Computed values

| formula | system | method | remark | E_form,min + E_mig (long-range), charge +2 [eV] |
|---|---|---|---|---|
| amorphous InGaZnO₄ with an O vacancy, quenched at a rate of 270 K/ps | 168-atom sample no. 8, Fermi level at the conduction band minimum, against ½O2 | hybrid DFT (HSE06) | a learned potential made the glass; not checked against measurements; corrected for the glass's own relaxation | 3.63 |